compound & system & method & remark & initial-state O 1s binding energy relative to the average for oxygen in the defect-free film [eV] & initial-state oxygen 1s core-electron binding energy minus that of the same atom without the defect [eV] \\
\hline
InGaZnO$_{4}$ (amorphous, quench rate = 3 K/ps) & O atom (bonded to 4 In; 2.64 Å from the defect) at interstitial H (charge -1; as H on metal; nearest metals In at 1.8 Å, Ga at 2.1 Å, Ga at 2.6 Å, Ga at 2.8 Å and Ga at 2.8 Å) & r2SCAN & not checked against measurements; a learned potential made the glass; usually not the lowest form at this charge; includes a lasting rearrangement of the glass; without the cell's charged background, about 0.2 eV higher per unit of positive charge; with the core hole its sign may differ & 0.46 & -0.31 \\
amorphous InGaZnO_x (In/Ga/Zn molar ratio 2/1/1) & O atom (bonded to 4 In; 3.45 Å from the defect) at interstitial H (charge -1; as H on metal; nearest metals Ga at 1.5 Å, In at 2.3 Å, In at 2.9 Å, In at 3.1 Å and In at 3.3 Å) & r2SCAN & not checked against measurements; a learned potential made the glass; usually not the lowest form at this charge; includes a lasting rearrangement of the glass; without the cell's charged background, about 0.2 eV higher per unit of positive charge; with the core hole its sign may differ & 0.02 & 0.51 \\
amorphous InGaZnO_x (In/Ga/Zn molar ratio 1/3/2) & O atom (bonded to 1 In, 1 Ga and 1 Zn; to 1 Ga and 2 Zn without the defect; 2.87 Å from the defect) at an O vacancy (charge +2; the missing O was bonded to 2 In and 2 Zn; nearest metals In at 2.0 Å, In at 2.2 Å, Zn at 2.7 Å, Zn at 3.2 Å and Zn at 3.7 Å) & r2SCAN & not checked against measurements; a learned potential made the glass; without the cell's charged background, about 0.2 eV higher per unit of positive charge; with the core hole its sign may differ & -0.18 & -0.14 \\
amorphous InGaZnO_x (In/Ga/Zn molar ratio 5/1/3) & O atom (bonded to 3 In and 1 Zn; 3.24 Å from the defect) at interstitial H (charge -1; as a hydroxyl; nearest metals In at 2.5 Å, In at 2.6 Å, In at 2.6 Å, In at 2.7 Å and Zn at 3.4 Å) & r2SCAN & not checked against measurements; a learned potential made the glass; it may ionize in a larger cell; metals trap two of the electrons, and in HSE06 such forms are almost never as stable as charge +1; includes a lasting rearrangement of the glass; without the cell's charged background, about 0.2 eV higher per unit of positive charge; with the core hole its sign may differ & 0.19 & 0.50 \\
amorphous InGaZnO_x (In/Ga/Zn molar ratio 1/4/1) & O atom (bonded to 1 In and 2 Ga; 2.99 Å from the defect) at an O vacancy holding one H (charge +1; as H on metal; the missing O was bonded to 1 In and 2 Ga; nearest metals Ga at 1.9 Å, In at 2.5 Å, Ga at 2.9 Å, Ga at 2.9 Å and Ga at 3.3 Å) & r2SCAN & not checked against measurements; a learned potential made the glass; without the cell's charged background, about 0.2 eV higher per unit of positive charge; with the core hole its sign may differ & -0.34 & -0.06 \\
a-In$_{2}$O$_{3}$ & O atom (bonded to 4 In; to 3 In without the defect; 3.92 Å from the defect) at an O vacancy holding one H (charge +1; as H on metal; the missing O was bonded to 4 In; nearest metals In at 1.8 Å, In at 2.6 Å, In at 2.6 Å, In at 3.6 Å and In at 3.6 Å) & r2SCAN & not checked against measurements; a learned potential made the glass; includes a lasting rearrangement of the glass; without the cell's charged background, about 0.2 eV higher per unit of positive charge; with the core hole its sign may differ & -0.06 & 0.24 \\
amorphous InGaZnO_x (In/Ga/Zn molar ratio 2/2/1) & O atom (bonded to 2 In, 1 Ga and 1 Zn; 3.09 Å from the defect) at interstitial H (charge +1; as a hydroxyl; nearest metals In at 2.3 Å, In at 2.6 Å, In at 2.7 Å, In at 2.7 Å and Ga at 3.0 Å) & r2SCAN & not checked against measurements; a learned potential made the glass; includes a lasting rearrangement of the glass; without the cell's charged background, about 0.2 eV higher per unit of positive charge; with the core hole its sign may differ & 0.32 & 0.06 \\
amorphous InGaO_x (In/Ga = 1/1) & O atom (bonded to 3 In and 1 Ga; to 2 In and 1 Ga without the defect; 3.55 Å from the defect) at interstitial H (charge +1; as a hydroxyl; nearest metals In at 2.7 Å, Ga at 2.7 Å, In at 2.7 Å, Ga at 2.8 Å and In at 2.9 Å) & r2SCAN & not checked against measurements; a learned potential made the glass; includes a lasting rearrangement of the glass; without the cell's charged background, about 0.2 eV higher per unit of positive charge; with the core hole its sign may differ & -0.64 & -0.07 \\